We ran PBEsol on HSE06 geometries on a Cr_Ga center in monoclinic IGZO [#10] (Ga and Zn ordered in rows, charge +2, spin 1/2, about Cs symmetry, nucleus: In with 6 O at 2.14 to 2.40 Å, 3.61 Å from the atom with the most spin) (remark: the isotropic part lacks core polarization) and found that its isotropic ¹¹⁵In hyperfine coupling a is 8.87 MHz and its axial ¹¹⁵In hyperfine coupling b (A∥ = a + 2b) is 0.25 MHz.
We ran DD-PBE0 on HSE06 geometries on a Zn_Ga center in β-gallia (charge 0, spin 1/2, on the Ga site with 4 O at a mean 1.84 Å, about Cs symmetry, nucleus: Ga with 6 O at 1.93 to 2.14 Å, 4.7 Å from the atom with the most spin, mean of 2 alike) (remark: the isotropic part lacks core polarization) and found that its isotropic ⁶⁹Ga hyperfine coupling a is -3.40 MHz and its axial ⁶⁹Ga hyperfine coupling b (A∥ = a + 2b) is 0.31 MHz.
When a free-standing 0.44 nm diameter [001] nanowire of MoSi2 [I4/mmm] (9 atoms per repeat, as Mo3Si6) is calculated with PBEsol on rescaled r2SCAN geometries (remark: this method missed its lab check on elements' work functions; partly reconstructed from the ideal cut), the work function is 4.27 eV.
We ran r2SCAN+rVV10 on the etch step *Ga + *OH + HI(g) → *Ga-I + H2O(g) (HI turning OH into H2O) on GaAs(110), with one OH on each top Ga and one H on each top As (periodic surface cell, 1.35 nm² in area) (remark: the saddle covers only a later part of the step; the surface is metastable, as it has a lower form) and found that its Ga-I distance at the transition state (a bond that the reaction forms) is 3.31 Å, its O-H distance at the transition state (a bond that the reaction forms) is 0.99 Å, its I-H distance at the transition state (a bond that the reaction breaks) is 2.35 Å, its O-Ga distance at the transition state (a bond that the reaction breaks) is 2.01 Å and its lower bound on the transition state's imaginary frequency is 42 cm-1.
When cubic gold [#225] (under uniaxial tension along [111], all other stress components relaxed) is calculated with DFT-r2SCAN, the volume change (at 1% tensile strain) is 0.2 %, the volume change (at 2.5% tensile strain) is 0.5 % and the volume change (at 5% tensile strain) is 1.3 %.
When CH3 adsorbed on Mo(321) (slab area 1.11 × 10⁻¹⁴ cm² per cell) is calculated with RPBE//rev-vdW-DF2, the mean adsorption energy per adsorbate (negative if bound) (10.8 per nm²) is -1.44 eV.
When Ge_Si-C_i in diamond cubic silicon [#227] (charge -1, spin 1/2, about Cs symmetry, nucleus: Si with 1 C at 1.80 Å and 3 Si at 2.32 to 2.44 Å, 2.72 Å from the atom with the most spin) is calculated with DFT-HSE06, the net spin on the atom (in its Voronoi cell) is 0.020 electrons, the net s spin on the atom (in its PAW sphere) is 0.005 electrons, the net p spin on the atom (in its PAW sphere) is -0.002 electrons and the net d spin on the atom (in its PAW sphere) is 0.005 electrons.
When amorphous Al3Li (melt-quenched, atoms at rest) is calculated with PBEsol + Kubo-Greenwood (remark: the same calculation in r2SCAN missed its lab check on glasses; a learned potential made the glass), the residual resistivity is 45.4 μΩ cm.